Simulation summary

Co2 Fe5 Ni1 Pt2 (space group P4mm, No. 99), -2.4% (100) biaxial strain by PBEsol+DMFT => largest long-lived d-shell local moment in the paramagnetic state 2.504 μ_B, max. d-shell μ_inst 2.761 μ_B